Calculated properties

adsorbed SiH₂CH₃ splitting into adsorbed CH₃ and SiH₂ on the C54-TiSi₂(131) slab (Si/Ti-terminated, axes a < b < c) by rev-vdW-DF2 (remark: not checked against measurements) → ΔE_rxn (species adsorbed separately) 0.15 eV
the reaction CHC* → C2* + H* on Al-terminated NiAl(100) by optB88-vdW//rev-vdW-DF2 (remark: not checked against measurements) → ΔE_rxn (species adsorbed separately) 0.12 eV
ZnO (wurtzite), Li content 16.7% and Ga content 16.7% of cation sites, fully relaxed, single Zn₃₂Li₈Ga₈O₄₈ SQS by r²SCAN (remark: not checked against measurements) → lattice constant a 3.214 angstrom, unit-cell parameter c 5.144 angstrom
SiO₂ over Si₃N₄, N atom (bonded to 3 Si at 1.70 to 1.76 Å; 2.9 Å from the defect's centre; 6.2 Å into the amorphous Si3N4 from the other interface) at an N vacancy (charge 0; spin moment 1 μB; 6.2 Å into the amorphous Si3N4 from the interface) in a stack by r2SCAN ΔSCF on HSE06 geometries (remark: atoms' shifts narrowly missed their lab check; one small model of the interface; the mean of any spin-split line) → N 1s chemical shift from the average binding energy in the bulk-like region of the amorphous Si₃N₄ in the absence of the defect -0.09 eV
amorphous multicomponent oxide with In, Ga and Zn cations in a mole ratio of 1:4:1, Ga atom (bonded to 4 O; 3.13 Å from the defect) at interstitial H (charge -1; as H on metal; nearest metals Ga at 1.7 Å, Zn at 1.9 Å, Zn at 2.6 Å, Ga at 3.1 Å and Ga at 3.3 Å) by LAK on r2SCAN geometries (remark: such values missed their lab check; a learned potential made the glass; usually not the lowest form at this charge) → ⁷¹Ga C_Q -15.0 MHz
hexagonal germanium dioxide, F at the O position adjacent to Y at the Ge position, charge +1, spin 1/2, about C1 symmetry, nucleus: Y with 5 O at 2.00 to 2.76 Å and 1 F at 2.19 Å, part of the defect, 2.63 Å from the atom with the most spin by HSE06 (remark: the isotropic part lacks core polarization) → isotropic hyperfine constant a of yttrium-89 2.90 MHz, Y-89 axial HFCC b (A∥ = a_iso + 2b) 0.04 MHz
bilayer of GaSe-type GaInS2 (S-Ga-In-S from the bottom) on GaSe in AbbA BccB stacking, stacking listed bottom to top, anions in uppercase, layers strained to a common in-plane lattice constant by LDA (remark: not checked against measurements) → d_int (distance between the layers' facing atomic planes) 3.003 angstrom, electrostatic potential offset between vacuum plateaus (top minus bottom) -421.0 mV, interlayer shear mode (SM) frequency for rigid layers 15.9 cm⁻¹, rigid-layer breathing mode frequency 26.6 cm⁻¹
zinc-blende GeSi (F-43m), Se on Ge's site by r2SCAN with HSE06 band edges (remark: unreliable, as a larger cell changes the relaxation energy greatly) → reorganisation energy λ for electron capture by a centre of charge +2 0.09 eV